Computed values

Calculations on the (110) surface of Sr2Pt2GaAl (Ibam) (11.4 Å film) with BEEF-vdW yield an electronic density of states near the Fermi level (within about 0.2 eV) of 0.604 states/eV per atom.
With DFT-HSE06, we obtain for the (11-20) KPbP surface (P63mc, hexagonal) (film thickness 8.3 Å) a calculated band-gap energy of 0.93 eV.
Calculations on Lu_Ba in tetragonal perovskite barium titanate (site fraction 1/8) with DFT-PBEsol yield an energy of substitution of 0.20 eV.
With DFT-PBEsol, we obtain for Fe2Pt3Al (Cmmm) a formation energy per atom of -0.47 eV atom⁻¹.
Calculations on the (11-20) SrAl2H2 surface (P-3m1, trigonal) (film thickness 11.3 Å) with DFT-HSE06 yield an electronic density of states near the Fermi level (within about 0.2 eV) of 0.272 states/eV per atom.
With DFT-r2SCAN, we obtain for Sc3Ni4P4 (C2/m) a cell parameter a of 7.349 Å, a lattice constant b of 12.35 Å and a length of lattice vector c of 3.761 Å.
Calculations on the (10-10) surface of Mg3VRh4 (R-3m) (6.2 Å film) with DFT-PBEsol yield an electronic density of states near the Fermi level (within about 0.2 eV) of 0.612 states/eV per atom.
Calculations on In_Ge in K3H2GeNO3 (P-1, triclinic) (site fraction 1/4) with DFT-HSE06 yield a calculated widest gap in the density of states around EF of 2.579 eV, a calculated energy gap between occupied and unoccupied states of 1.823 eV, a total spin moment ms of the cell of 1 μ_B and a maximum atom-resolved spin moment of 0.532 μ_B.
With PBEsol+DMFT, we obtain for the (0 0 1) ScFeGe surface (I4/mmm, tetragonal) (film thickness 12.5 Å) a largest screened d-shell local moment in the paramagnetic phase of 0.258 μ_B, a largest equal-time local magnetic moment of any d shell of 1.718 μ_B and an effective mass enhancement of 1.415.
With r2SCAN+rVV10, we obtain for Ge_In in Zr5InPb3 (P63/mcm, hexagonal) (site fraction 1/4) an electronic density of states near the Fermi level (within about 0.4 eV) of 0.614 states/eV per atom.
Calculations on Sn substituting for Ta in Ta2Nb4MoC7 (R-3m) (25% Sn) with DFT-PBEsol yield an electronic density of states near the Fermi level (within about 0.4 eV) of 0.348 states/eV per atom.
With PBEsol+SOC, we obtain for Ir_Al in copper aluminate (Fd-3m, cubic) (25% Ir-doped) an electronic density of states near the Fermi level (within about 0.4 eV) of 0.495 states/eV per atom, a total spin moment ms of the cell of 1.674 μ_B, a maximum atom-resolved spin moment of 0.424 μ_B and a maximum magnitude of the site-projected orbital moment of 0.284 μ_B.
With N12, we obtain for LaZrTe3 (C2/m, monoclinic) an electronic density of states near the Fermi level (within about 0.2 eV) of 0.688 states/eV per atom.
Calculations on the (0 1 0) In2AlN2P surface (Imm2, orthorhombic) (film thickness 10.0 Å) with DFT (LDA) (remark: doubtful: it includes the strain energy of another functional's geometry) yield a γ_surf of 0.30 J/m^2.
With DFT-r2SCAN, we obtain for In_Fe in D019 Fe3Sn (P63/mmc, hexagonal) (site fraction 1/18) a cell parameter a of 5.578 Å, a length of lattice vector c of 4.372 Å, a mean distance between the dopant and its 12 nearest neighbours of 2.807 Å and a ΔV_atom/V_atom of 3.971 %.
Calculations on the (11-20) Pt2PdGe4 surface (R-3m, rhombohedral) (film thickness 9.9 Å) with DFT-PBEsol yield an electronic density of states near the Fermi level (within about 0.2 eV) of 0.414 states/eV per atom.
With DFT-HSE06, we obtain for neutral V_Zn in Hf5Zn (P4/mmm, tetragonal) (24 atoms per supercell) an electronic density of states near the Fermi level (within about 0.4 eV) of 0.811 states/eV per atom.
Calculations on the (1 0 0) La2Ni2Ga surface (P4/mbm, tetragonal) (film thickness 3.6 Å) with DFT (LDA) yield an electron work function of 2.58 eV.
With DFT-HSE06, we obtain for the (110) surface of CsPSSe2 (Immm) (5.7 Å film) an ionisation energy of 5.59 eV.
Calculations on ScTi4In5 (P4/mmm, tetragonal) with optPBE-vdW (remark: doubtful: it includes the strain energy of another functional's geometry) yield a formation energy per atom of -0.18 eV atom⁻¹.
Calculations on copper germanate (C2/m, monoclinic) with HSE06+D3 (remark: not the ground state) yield a magnetic moment of 0.20 μB per atom.
Calculations on the (1 1 0) MoNiP surface (Pnma, orthorhombic) (film thickness 9.2 Å) with DFT-HSE06 yield an electronic density of states near the Fermi level (within about 0.2 eV) of 0.422 states/eV per atom.
Calculations on Cl_O in Y2BiO2 (I4/mmm, tetragonal) (site fraction 1/10) with DFT-r2SCAN yield an electronic density of states near the Fermi level (within about 0.4 eV) of 0.105 states/eV per atom.
Calculations on Pd_Ni in Y2PtNiC (P4/mmm, tetragonal) (site fraction 1/6) with DFT-r2SCAN yield an energy of substitution of 0.29 eV.
Calculations on TaIr2RuSi2 (I4mm, tetragonal) with OFR2 yield an atomic volume of 13.6 Å3/atom.
Calculations on PdCuAgAu5 (C2/c, monoclinic) with PET-OMAD-S (machine-learned potential) yield an aggregate shear-wave velocity VS of 1.398 km s⁻¹ and a θD^el of 187.5 K.
With DFT-PBEsol, we obtain for the (0 1 0) BaSrCdAs2 surface (Cmc21, orthorhombic) (film thickness 8.7 Å) an ionisation energy of 2.73 eV.
Calculations on the (1 0 0) Ba2Cu2Cd2S5 surface (C2/m, monoclinic) (film thickness 13.2 Å) with DFT-HSE06 yield an E_vac − E_CBM of 2.19 eV.
With DFT-r2SCAN, we obtain for the (1 1 0) Ti4Fe5Ga surface (P4/mmm, tetragonal) (film thickness 8.2 Å) (remark: doubtful) an electron work function of 4.49 eV.
Calculations on Cd_Ga in β-gallium(II) sulfide (P63/mmc, hexagonal) (site fraction 1/16) with rVV10 (remark: doubtful: the moment doesn't fit the electron count, so bands are partly filled on this k-mesh) yield a total spin moment ms of the cell of 0.535 μ_B and a maximum atom-resolved spin moment of 0.049 μ_B.
Calculations on Ni6AgBi (P4/mmm, tetragonal) with DFT-r2SCAN yield an atomic volume of 12.9 Å3/atom.
Calculations on Hf4TiVN4 (Cm, monoclinic) with SevenNet-0 (machine-learned potential) yield a formation energy per atom of -1.40 eV atom⁻¹.